Formula; Symmetry; Method; Formation enthalpy [eV atom⁻¹]
BaGaGeH; P3m1; DFT-PBEsol; -0.6